{"formula": "Lu2Te3", "sg": "P21/m", "xc": "r2SCAN", "ρ_calc [g/cm3]": 7.209, "⟨d_NN⟩ [angstrom]": 2.968, "lattice parameter along the a axis [angstrom]": 7.477, "unit cell dimension b [angstrom]": 4.290, "lattice parameter c [angstrom]": 10.78, "β angle of the conventional unit cell [degrees]": 102.5, "measured": "Lu2Te3 (Fddd): density = 7.8 g/cm³"}
{"formula": "trigonal intermetallic V2Ru", "sg": "P-3m1, trigonal", "xc": "r2SCAN", "E_form [eV per atom]": -0.37}
{"formula": "beta-Sn", "sg": "I4_1/amd, tetragonal", "xc": "PBEsol", "(ρλ)_ab [10⁻¹⁶ Ω m²]": 7.893, "ρ_0λ along c [10⁻¹⁶ Ω m²]": 9.493}
{"formula": "Ta5Cu", "sg": "Cmmm", "xc": "MGGAC", "density of states N(E) averaged over approximately E_F ± 0.2 eV [states/eV per atom]": 0.624}
{"formula": "orthorhombic SrAg2SiS4", "sg": "I222, orthorhombic", "xc": "HSE06", "electron effective mass m* [m₀]": 0.26}
{"formula": "trigonal Ta2Nb2CN", "sg": "P3m1, trigonal", "case": "-1% biaxial strain parallel to (0001)", "xc": "HSE06", "computed band gap E_g [eV]": 0.00}
{"formula": "tetragonal Na2TlPO4", "sg": "I-42m, tetragonal", "xc": "mBJ", "computed lowest direct bandgap [eV]": 5.358}
{"formula": "monoclinic intermetallic V4CrW", "sg": "P2/m, monoclinic", "xc": "HSE12s", "cell volume per atom [A^3/atom]": 13.1}